With WC, we obtain for B2 AuMg (+3% biaxial strain in the (111) plane) a density of states within about 0.2 eV of the Fermi level of 0.293 states/eV per atom and a mean Fermi velocity of 13.20 10⁵ m/s. Calculations on Mg2AsI [P3m1, no. 156] (-1.5% biaxial strain in the (10-10) plane) with r²SCAN yield a computed band gap of 2.12 eV. With GGA-PBEsol, we obtain for SnSiO4 [R-3m] (at 8 GPa) (remark: doubtful) a hole mass (harmonic mean over directions) of 3.733 m_e. With LDA, we obtain for Hg2SSe [P3m1, no. 156] (+2.4% biaxial strain in the (0001) plane) an energy relative to the unstrained cell of 7.576 meV/atom and a mean in-plane stress, positive in tension of 1.935 GPa. With PW91, we obtain for WHfO5 [Pmn21, no. 31] (remark: doubtful) a hole mass (harmonic mean over directions) of 3.986 m_e. With GGA-PBEsol, we obtain for Y2La4O9 [C2/m, no. 12] (-0.75% biaxial strain in the (001) plane) a volume of 14.8 Å³ per atom. Calculations on CSi3 [P3m1, no. 156] with GFN1-xTB (tight binding) yield a bulk modulus of 115 GPa. Calculations on TaLaSr2O6 [Pmm2, no. 25] (at 2 GPa) with MACE-MPA-0 (machine-learned potential) yield a volume of 17.1 Å³ per atom.